Computed values

With optB88-vdW on rev-vdW-DF2 geometries, we obtain for an ordered monolayer of the alcohol C8H18O (R-OH → RO* + H*, R = octyl, H* on a surface anion) on bare rutile SnO2(110) (2.33 molecules per nm², 1 per cell) (remark: not checked against measurements; sensitive to the slab's thickness) a reaction energy per molecule relative to the uncoated surface and gas-phase molecules (negative = favorable) of -2.71 eV.
With LAK on r2SCAN geometries, we obtain for an O atom (bonded to 3 Ga; 2.84 Å from the defect) at interstitial H (charge -1; as H on metal; nearest metals Ga at 1.5 Å, Ga at 2.6 Å, Ga at 3.4 Å, Ga at 3.4 Å and Ga at 3.5 Å) in Ga2O3 in the amorphous phase (remark: such values missed their lab check; a learned potential made the glass; usually not the lowest form at this charge) an electric quadrupole coupling constant C_Q of the O-17 nucleus of 4.67 MHz.
With binary-encounter-Bethe (BEB) theory on G0W0 levels//ωB97X-D3(BJ), we obtain for gaseous Mg(iPr-amd) (name: (N,N'-diisopropylacetamidinato)magnesium) (remark: not checked against measurements) an incident electron energy at maximum ionization cross section of 69 eV.
With PBEsol, we obtain for Au at an interstitial site in sinoite (disilicon dinitride oxide) (in the lowest-energy configuration along its migration path) (remark: not checked against measurements) a lowest principal elastic dipole moment at charge +1 and EF = Ev (positive sign: defect expands the lattice) of -1.9 eV, a middle eigenvalue of the elastic dipole tensor, charge state +1, EF at the valence band maximum (positive for lattice expansion) of -0.9 eV and an elastic dipole tensor, max. principal value (q = +1, EF at VBM, > 0 for expansion) of 0.4 eV.
Calculations on an O atom (neighbours Zn at 1.94 Å (which has 4 O), Zn at 1.98 Å (5 O), In at 2.11 Å (5 O), In at 2.21 Å (6 O)) in amorphous In-Zn oxide (In:Zn = 1:1) (defect-free, quenched sample 6, 1 eV broadening, energy scale calibrated to ZnO's measured peak) with LAK with a full core hole on r2SCAN geometries (remark: such values missed their lab check; a learned potential made the glass) yield an onset energy of the oxygen K-edge NEXAFS spectrum at the 0.25 Mb level of 532.16 eV, a centroid energy of the O K-edge absorption spectrum between 528 and 548 eV of 538.54 eV, an O K-edge NEXAFS peak position (1st of 3) of 534.1 eV, a photon energy of O K-edge absorption peak 2 of 3 of 537.1 eV and a hν at O K-edge XAS peak 3 of 3 of 544.7 eV.
With LAK on r2SCAN geometries, we obtain for a Zn atom (bonded to 3 O and 1 H; to 4 O without the defect; 1.74 Å from the defect) at an O vacancy holding two H (charge 0; as two H on metals; the missing O was bonded to 1 Ga and 3 Zn; nearest metals Ga at 1.6 Å, Zn at 2.1 Å, Zn at 2.2 Å, Zn at 3.0 Å and Zn at 3.5 Å) in amorphous Ga-Zn oxide (Ga:Zn = 1:5) (remark: such values missed their lab check; a learned potential made the glass; includes a lasting rearrangement of the glass) a C_Q(⁶⁷Zn) of -17.5 MHz.
Calculations on Y replacing Zr complexed with F at an interstitial site in monoclinic zirconium oxide (space group #14) (in the q = -2 charge state) with r2SCAN yield a net atomic charge from Bader analysis for one O atom 3.1 Å from the center of the defect of -1.36 e, a net atomic charge from Bader analysis for one Zr atom 3.2 Å from the center of the defect of 2.67 e, a net atomic charge from Bader analysis for one O atom 3.3 Å from the center of the defect of -1.35 e, a net atomic charge from Bader analysis for one O atom 3.4 Å from the center of the defect of -1.34 e, a net atomic charge from Bader analysis for one O atom 3.5 Å from the center of the defect of -1.37 e and a net atomic charge from Bader analysis for one O atom 3.7 Å from the center of the defect of -1.35 e.
With HISS, we obtain for a substitutional Sn impurity complexed with C at an interstitial site in diamond cubic elemental silicon (total spin moment of 1 μB in the +1 charge state and 0 μB in the 0 charge state) a configuration-coordinate difference ΔQ between the q = +1 and q = 0 equilibrium geometries of 1.01 amu^½ Å and a largest single-atom relaxation between charge states +1 and 0 of 0.10 Å.
Calculations on the reaction RuF5* + AlCl3* → AlCl3F* + RuF4* on Al/Ru-terminated RuAl(110) with optB88-vdW//rev-vdW-DF2 (remark: this method puts whole depositions too far uphill) yield an energy of reaction with all species adsorbed separately of -1.40 eV.
With PBEsol ΔSCF on r2SCAN+rVV10 geometries, we obtain for a C atom (in C12H10Co2O6; bonded to O and Co; one of 3 alike) of reacted dicobalt hexacarbonyl tert-butylacetylene (rearranged) on clean AlN(10-10) (adsorbed at a surface density of 0.59 × 10¹⁴ per cm²) (remark: not checked against measurements; other products may be lower; less sure, as electrons probably drifted into a level that the hole pulls down) a core-level C 1s binding-energy shift (relative to C bonded to O and Co in gaseous CCTBA, a mean over 6 such atoms) of -1.02 eV.
With r2SCAN, we obtain for lanthanum-doped c-SrTiO3 (Pm-3m) (La on 6.25% of Sr sites, 1.0×10²¹ La atoms per cm³) (regularly spaced neutral dopants, constrained to the pristine r2SCAN cell, no SO coupling) (remark: not checked against measurements; forms that distort the whole host were lower) a VBM energy of the doped crystal relative to the pristine VBM, after alignment at the host cores of -0.058 eV, a spectral weight retained by the valence band edge of 99 %, a La character of the VBM of 0.3 %, a shift of the conduction band minimum on doping, referenced to the host atomic cores of 0.058 eV, an unfolded spectral weight of the conduction band minimum of 100 % and a La character of the CBM of 0.2 %.
Calculations on bond scission in adsorbed CH2CHCHC yielding CHCHCHC* + H* on the Si/Ti-terminated (131) plane of the C54 polymorph of TiSi2 (Miller indices for a < b < c) with harmonic transition-state theory on optB88-vdW//rev-vdW-DF2 (remark: the same calculation in rev-vdW-DF2 missed its lab check on barriers; the barrier may be far too high, as the path may not begin at the reactant's lowest pose) yield a log10 k_fwd (s⁻¹) at 200 °C of 1.3, a log10 k_fwd (s⁻¹) at 300 °C of 3.3, a log10 k_fwd (s⁻¹) at 400 °C of 4.8 and a lg(k_rev/s⁻¹) at 300 °C, site-normalised, unit coverages of 3.0.
With r2SCAN-D4//ωB97X-D3(BJ), we obtain for the gas-phase reaction BH2Br + H2 → BH3 + HBr a ΔrH(298 K) of 84.9 kJ mol⁻¹.
With HSE06 on r2SCAN+rVV10 geometries, we obtain for wurtzite AlN with Sr on 4.17% of the cation sites and Ti on 4.17% of the cation sites (stress-free, one quasi-random Al44Sr2Ti2N48 cell, uniform polarization reversal through the layered hexagonal structure) (remark: not checked against measurements) a ΔEsw (switching barrier) of 237.0 meV per formula unit.
With r2SCAN+rVV10, we obtain for a supported Pt_4 cluster on W(110) with a half-monolayer (2×1) adlayer of O in 3-fold hollows (non-reacted adsorption configuration) (remark: this method missed its lab check; a larger cell may hold a lower, longer shape; rests on an intact structure that is metastable against reacting with the surface) an energy of the non-flat (heaped or upright) geometry referenced to the flat-lying geometry of -0.34 eV.
Calculations on an O dangling bond (backed by two Hf) near the interface of amorphous HfO2 on monolayer WSe2 (1.5 Å into the amorphous HfO2 from interface 1, total charge 0, reaction: O-H + H′2 → O-H′ + HH′) with HSE06+D3(BJ) (remark: one path at one site in one model; HSE06 and r2SCAN have different tops; r2SCAN's zero-point terms may not suit the hybrids; not checked against measurements) yield an E(TS) w.r.t. isolated passivated site (q = 0) + gas-phase H2 of 1.80 eV.